{"formula": "Ni5La2H8", "sg": "P31m", "xc": "r2SCAN meta-GGA", "formation energy [eV per atom]": -0.4}
{"formula": "PtCs2H4", "sg": "I4/mmm", "xc": "r2SCAN meta-GGA", "mean atomic volume [A^3/atom]": 24}
{"formula": "Li2Mg(CO3)2", "sg": "P-1", "xc": "r2SCAN meta-GGA", "net magnetic moment μ [Bohr magnetons per atom]": 0.0}
{"formula": "K2MnI6", "sg": "P21/c", "xc": "r2SCAN+U+rVV10", "mean atomic volume [A^3/atom]": 38}
{"formula": "CaCr2Se4", "sg": "Fd-3m", "xc": "r2SCAN fit to orders, mean field", "Curie temperature TC in the mean-field approximation (energy-mapping method) [K]": 364}
{"formula": "MgEr2Se4 spinel", "xc": "DFT (PBE)", "formation energy [eV per atom]": -1.7}
{"formula": "Cs3W2Br9", "sg": "R3m", "xc": "r2SCAN+rVV10", "net magnetic moment μ [Bohr magnetons per atom]": 0.3}
{"formula": "Re2Rh2IrAl4", "sg": "I4/mmm", "case": "no spin", "xc": "r2SCAN meta-GGA", "elastic shear modulus [GPa]": 135, "modulus of elasticity [GPa]": 343}
{"formula": "URh2O6", "sg": "P42/mnm", "xc": "DFT (PBEsol)", "net magnetic moment μ [Bohr magnetons per atom]": 0.0}
{"formula": "ordered BSe0.2S0.8", "sg": "P-1", "xc": "DD-r2SCANH with spin-orbit coupling", "offset of the lowest direct gap above the band gap computed with DD-r²SCANH [eV]": 0.45}
{"formula": "CrNaK2As2", "sg": "Ibam", "xc": "r2SCAN meta-GGA", "mean atomic volume [A^3/atom]": 27}
{"formula": "Ga2Zn2La", "sg": "Imm2", "xc": "r2SCAN meta-GGA", "net magnetic moment μ [Bohr magnetons per atom]": 0.0}
{"formula": "BeSb2", "sg": "C2221", "xc": "r2SCAN meta-GGA", "calculated smallest direct band-gap energy Eg,dir [eV]": 1.18}
{"formula": "HfNaRbF6", "sg": "P4/nmm", "xc": "DFT (PBEsol)", "calculated density [g/cm^3]": 4.12}
{"formula": "Be2BaN2", "sg": "P4/mbm", "xc": "r2SCAN+rVV10", "calculated density [g/cm^3]": 4.56, "energy above the lowest-energy combination of other phases [meV/atom]": 10, "cohesive energy per atom [eV per atom]": 5.10}
{"formula": "NaAlF4 (sodium tetrafluoroaluminate)", "sg": "Cmcm", "xc": "HSE06 hybrid DFT", "calculated energy band gap [eV]": 9.1}
{"formula": "ReNbO4Cl4", "sg": "C2", "xc": "r2SCAN+rVV10", "energy per unit area required to peel a layer from the bulk [meV/Å²]": 11.5, "electron affinity χ of an isolated single layer [eV]": 6.55}
{"formula": "GdPd7B", "sg": "F-43m", "xc": "r2SCAN meta-GGA", "remark": "the magnetic order is undecided", "net magnetic moment μ [Bohr magnetons per atom]": 0.8}
{"formula": "Fe4Ti3P8", "sg": "P-3m1", "xc": "r2SCAN+rVV10", "maximum on-site magnetic moment [μ_B]": 2.23, "spontaneous magnetization [T]": 0.32, "Fermi-level spin polarization magnitude [%]": 13, "energy of the lowest non-ferromagnetic order relative to the ferromagnetic state [meV per magnetic atom]": -28}
{"formula": "AuLi3O3", "sg": "P42/mnm", "xc": "HSE06 hybrid DFT", "calculated smallest direct band-gap energy Eg,dir [eV]": 3.81}
{"formula": "CuScO3", "sg": "R3c", "xc": "r2SCAN meta-GGA", "net magnetic moment μ [Bohr magnetons per atom]": 0.0}
{"formula": "LaCo2B2", "sg": "I4/mmm", "xc": "DFT (PBE)", "mean atomic volume [A^3/atom]": 13}
{"formula": "ThCr2Si2-type Ni2LaAs2", "xc": "r2SCAN meta-GGA", "elastic shear modulus [GPa]": 41}
{"formula": "Sn6NiMn2", "sg": "I4/m", "xc": "r2SCAN meta-GGA", "formation energy [eV per atom]": 0.0}